DFT results

With r²SCAN-D4/SMD//B3LYP-D4, we obtain for the aqueous cleavage of the Si-N bond of SiH(OH)2-NHSiH3 (a cluster model of silicon nitride) by H2F3⁻ (3 further explicit waters, etchant at 1 mol/L, associative path) (remark: this method missed its lab check) a ΔGRC relative to isolated reactants (T = 25 °C) of 8.4 kJ mol⁻¹, a Gibbs energy of activation for TS1 measured from the separated reactants (Si-F formation and H transfer, 25 °C) of 38.2 kJ mol⁻¹, a G(adduct intermediate) − G(separated reactants) at 25 °C of -18.2 kJ mol⁻¹ and a Gibbs free energy change from the separated reactants to the product complex at 25 °C of -49.9 kJ mol⁻¹.
Calculations on the Si-N cleavage reaction in the SiN_x wet etch by aqueous HF (model cluster Si(NH2)3-NH2) (cluster-continuum, 1 added explicit waters, etchant at 1 M, addition–elimination via an adduct) with LC-ωPBE-D3(BJ)/SMD//B3LYP-D4 (remark: this method missed its lab check) yield a ΔGRC relative to isolated reactants (T = 25 °C) of -4.2 kJ mol⁻¹, a ΔG_TS1 relative to the sum of the isolated reactants (Si–F bond making, T = 25 °C) of 13.8 kJ mol⁻¹, a G(first intermediate, adduct) − G(separated reactants) at 25 °C of -50.5 kJ mol⁻¹, a G_rel of intermediate 2 (adduct, 25 °C, reference: reactants at infinite separation) of -50.2 kJ mol⁻¹, a G(TS2) − G(separated reactants) for the Si–N bond-breaking step at 25 °C of -29.0 kJ mol⁻¹ and a Gibbs free energy change from the separated reactants to the product complex at 25 °C of -90.9 kJ mol⁻¹.